compound, symmetry, functional, result
Co2MnTi3(PO4)6, P1, r²SCAN+U shifted to the HSE06 gap, refractive index at 589 nm (at 54° from c) 1.91; refractive index at 589 nm (at 53° from a) 1.92; refractive index at 589 nm (at 33° from b) 1.93
Na2Co(NO3)4, P21/c, r²SCAN+U shifted to the HSE06 gap, refractive index at 589 nm (along b) 1.62; refractive index at 589 nm (at 12° from c) 1.63; refractive index at 589 nm (at 28° from a) 1.64